RPBE//rev-vdW-DF2 run on SiH2OC(CH3)(CHC(CH3)(O))(a) → SiHOC(CH3)(CHC(CH3)(O))(a) + H(a) on NiSi2 (111) with Si termination finished: activation barrier from the adsorbed reactant = 0.49 eV
RPBE//rev-vdW-DF2 run on cyclo[CCCCCH(O)CH](ads) → CCHCH(O)CCC(ads) on Mo(110) finished: activation barrier from the adsorbed reactant = 0.48 eV
rev-vdW-DF2 run on Cu(111)-mediated cleavage BH2OCH(CH2N(CH3)2)(CH3)_ads → dmap_ads + BH2_ads, dmap: 1-dimethylamino-2-propoxide (remark: this method missed its lab check) finished: activation barrier from the adsorbed reactant = 1.16 eV, energy of the transition state relative to the gas-phase reactant = 0.57 eV
r2SCAN+rVV10//rev-vdW-DF2 run on the reaction Ru(Me-amd)2(CO)2* → Ru(Me-amd)(CO)2* + Me-amd* on Ru(0001), Me-amd: N,N'-dimethylacetamidinate (remark: the same calculation in rev-vdW-DF2 missed its lab check; DFT didn't follow the whole path) finished: activation barrier from the adsorbed reactant = 0.18 eV, energy of the transition state relative to the gas-phase reactant = -4.12 eV
optB88-vdW//rev-vdW-DF2 run on SiO(a) → O(a) + Si(a) on the Mo5Si3(110) surface terminated by Si (remark: the same calculation in rev-vdW-DF2 missed its lab check) finished: activation barrier from the adsorbed reactant = 0.46 eV, energy of the transition state relative to the gas-phase reactant = -1.79 eV
RPBE//rev-vdW-DF2 run on H2* → 2 H* on Cp-precovered Rh(111) (1.3 Cp/nm²), in-plane cell area 1.57 nm² (remark: it may split as it lands) finished: activation barrier from the adsorbed reactant = 0.01 eV
optB88-vdW//rev-vdW-DF2 run on reaction Ni(CH2CHCH2)(Cp)* → Ni(CH2CHCH2)* + (Cp)* on Ni/Si-terminated NiSi(111) (remark: the same calculation in rev-vdW-DF2 missed its lab check; DFT didn't follow the whole path) finished: activation barrier from the adsorbed reactant = 0.41 eV, energy of the transition state relative to the gas-phase reactant = -1.63 eV
RPBE//rev-vdW-DF2 run on cleavage of adsorbed Ti(CH3)Cl into adsorbed Ti(CH3) and one Cl adatom on the Si-terminated (021) face of TiSi2 in the C49 structure (lattice constants ordered a < c < b) finished: activation barrier from the adsorbed reactant = 0.59 eV
r2SCAN+rVV10//rev-vdW-DF2 run on reaction Ta(CH2)* → Ta* + CH2* on Si-terminated TaSi2(10-12) (remark: the same calculation in rev-vdW-DF2 missed its lab check; the barrier may be too low, as DFT didn't follow the whole path) finished: activation barrier from the adsorbed reactant = 1.15 eV
optB88-vdW//rev-vdW-DF2 run on *SiCl2CH2CHCH2 → *CH2CHCH2 + *SiCl2 on the Si-terminated (111) facet of CoSi2 (remark: the same calculation in rev-vdW-DF2 missed its lab check) finished: activation barrier from the adsorbed reactant = 0.44 eV
r2SCAN+rVV10//rev-vdW-DF2 run on detachment of CH2CHCCH2 from surface-bound Ir(CH2CHCCH2), with both CH2CHCCH2 and Ir staying adsorbed, on Ir(111) (remark: the same calculation in rev-vdW-DF2 missed its lab check) finished: activation barrier from the adsorbed reactant = 0.51 eV
rev-vdW-DF2 run on reaction O2* → 2 O* on Mo/Si-terminated tetragonal MoSi2(110) (remark: this method missed its lab check; it probably has a faster way to split; the saddle is mainly another motion than the bond's breaking) finished: activation barrier from the adsorbed reactant = 0.12 eV, energy of the transition state relative to the gas-phase reactant = -2.68 eV
optB88-vdW//rev-vdW-DF2 run on dissociation of adsorbed CH3N into CH2N* and H* on Si-terminated Mo3Si(110) (remark: the same calculation in rev-vdW-DF2 missed its lab check) finished: activation barrier from the adsorbed reactant = 0.96 eV
optB88-vdW//rev-vdW-DF2 run on the reaction Al(CH3CH(CH2)CH3)3Cl* → Al(CH3CH(CH2)CH3)2Cl* + CH3CH(CH2)CH3* on Al/Rh-terminated RhAl(110) (remark: the same calculation in rev-vdW-DF2 missed its lab check) finished: activation barrier from the adsorbed reactant = 0.31 eV
rev-vdW-DF2 run on the reaction SiClCH3* → CH3* + SiCl* on Si-terminated TiSi(210) (axes b < c < a) (remark: this method missed its lab check) finished: activation barrier from the adsorbed reactant = 1.24 eV
r2SCAN+rVV10//rev-vdW-DF2 run on TaN(10-11) surface reaction CH3CH2C* → CH3CHC* + H* (ε phase, N-terminated slab) (remark: the same calculation in rev-vdW-DF2 missed its lab check; the barrier may be too low, as DFT didn't follow the whole path) finished: activation barrier from the adsorbed reactant = 0.59 eV